DFT results

| formula | space group | theory | maximum on-site magnetic moment [μB] | spontaneous magnetization [T] | magnetic energy difference ΔE = E_other − EFM (lowest-energy other order) [meV per magnetic atom] |
|---|---|---|---|---|---|
| orthorhombic SrCu₂O₃ | No. 65 | r2SCAN+U | 0.59 | 0.00 | -167 |